1. monoclinic HfO2 (space group P21/c), Sn on Hf's site next to Sr on Hf's site, charge -1, spin 1/2, about C1 symmetry, nucleus: O with 3 Hf at 2.05 to 2.12 Å, 2.71 Å from the atom with the most spin: HSE06 hybrid DFT (remark: this charge is never the stable one) Fermi contact hyperfine coupling a_iso of ¹⁷O -4.78 MHz, uniaxial hyperfine constant b of the oxygen-17 nucleus (A∥ = a + 2b) -3.71 MHz, C_Q(¹⁷O) -0.71 MHz, asymmetry parameter η 0.88, net unpaired spin inside the atomic Voronoi polyhedron 0.020 electrons, l = 0 projected spin population in the atom's PAW sphere 0.001 electrons
2. theta-Al2O3, complex of a vacancy on the Al sublattice and Hf incorporated on the Al sublattice, charge +1, spin 3/2, on the Al site with 4 O at a mean 1.77 Å and the Al site with 4 O at a mean 1.77 Å, about Cs symmetry, nucleus: O with 1 Al at 1.81 Å and 1 Hf at 1.98 Å, 2.92 Å from the atom with the most spin: PBEsol on HSE06 geometries (remark: the ground state is unsure) Fermi contact hyperfine coupling a_iso of ¹⁷O -13.9 MHz, uniaxial hyperfine constant b of the oxygen-17 nucleus (A∥ = a + 2b) -28.4 MHz, C_Q(¹⁷O) -9.89 MHz, net unpaired spin inside the atomic Voronoi polyhedron 0.575 electrons
3. α-quartz SiO2 (space group P3221), Mg on Si's site next to interstitial K, charge 0, spin 1/2, about C1 symmetry, nucleus: O with 2 Si at 1.64 to 1.66 Å and 1 K at 2.77 Å, 5.01 Å from the atom with the most spin: r²SCAN on HSE06 geometries (remark: HSE06, which gave the structure, may spread the hole too far; in a test radical the isotropic part was over 25% off the all-electron value) Fermi contact hyperfine coupling a_iso of ¹⁷O -8.80 MHz, uniaxial hyperfine constant b of the oxygen-17 nucleus (A∥ = a + 2b) -2.15 MHz
4. HfZrO4 (space group Pc), La on Zr's site next to Ta on Hf's site, polar orthorhombic phase, Hf and Zr in alternate (001) planes, charge +1, spin 1/2, about C1 symmetry, nucleus: O with 1 O at 2.07 Å, 2 Hf at 2.20 to 2.33 Å and 2 Zr at 2.22 to 2.27 Å, 2.07 Å from the atom with the most spin: DD-PBE0 on HSE06 geometries (remark: a lower, rearranged state exists) Fermi contact hyperfine coupling a_iso of ¹⁷O -67.6 MHz, uniaxial hyperfine constant b of the oxygen-17 nucleus (A∥ = a + 2b) -65.2 MHz, C_Q(¹⁷O) -6.35 MHz, net unpaired spin inside the atomic Voronoi polyhedron 0.399 electrons
5. HfSiO4 (space group I4_1/amd, No. 141), Mn incorporated on the Hf sublattice, charge +2, spin 5/2, about Cs symmetry, nucleus: O with 1 Si at 1.63 Å and 2 Hf at 2.14 to 2.24 Å, 5.12 Å from the atom with the most spin, mean of 2 alike: HSE06 hybrid DFT Fermi contact hyperfine coupling a_iso of ¹⁷O -2.00 MHz, uniaxial hyperfine constant b of the oxygen-17 nucleus (A∥ = a + 2b) -1.89 MHz, C_Q(¹⁷O) -2.48 MHz, asymmetry parameter η 0.81, net unpaired spin inside the atomic Voronoi polyhedron 0.051 electrons, l = 0 projected spin population in the atom's PAW sphere 0.002 electrons
6. InGaZnO4 (space group P2/m), vacancy of O, Ga and Zn ordered in rows, charge +1, spin 1/2, on the O site with 3 In and 1 Zn at a mean 2.12 Å, about Cs symmetry, nucleus: O with 1 Ga at 1.99 Å and 3 In at 2.18 to 2.23 Å, 2.18 Å from the atom with the most spin, mean of 2 alike: PBEsol on HSE06 geometries (remark: this charge is never the stable one) Fermi contact hyperfine coupling a_iso of ¹⁷O -59.3 MHz, uniaxial hyperfine constant b of the oxygen-17 nucleus (A∥ = a + 2b) -6.81 MHz, C_Q(¹⁷O) -1.75 MHz, net unpaired spin inside the atomic Voronoi polyhedron 0.052 electrons
7. C-type Y2O3, Sc incorporated on the Y sublattice, charge +1, spin 1/2, on the Y site with 6 O at a mean 2.28 Å, about C1 symmetry, nucleus: O with 1 Sc at 2.18 Å and 3 Y at 2.27 to 2.38 Å, 2.85 Å from the atom with the most spin: PBEsol on HSE06 geometries Fermi contact hyperfine coupling a_iso of ¹⁷O -5.23 MHz, uniaxial hyperfine constant b of the oxygen-17 nucleus (A∥ = a + 2b) -13.8 MHz, C_Q(¹⁷O) 1.45 MHz, net unpaired spin inside the atomic Voronoi polyhedron 0.091 electrons
8. MgO (space group Fm-3m), F on O's site next to a vacancy of Mg, charge 0, spin 1/2, about C4v symmetry, nucleus: O with 5 Mg at 2.01 to 2.06 Å, 3.06 Å from the atom with the most spin, mean of 4 alike: HSE06 hybrid DFT (remark: HSE06, which gave the structure, may spread the hole too far) Fermi contact hyperfine coupling a_iso of ¹⁷O -2.65 MHz, uniaxial hyperfine constant b of the oxygen-17 nucleus (A∥ = a + 2b) -4.61 MHz, C_Q(¹⁷O) 1.03 MHz, asymmetry parameter η 0.69, net unpaired spin inside the atomic Voronoi polyhedron 0.026 electrons, l = 0 projected spin population in the atom's PAW sphere 0.001 electrons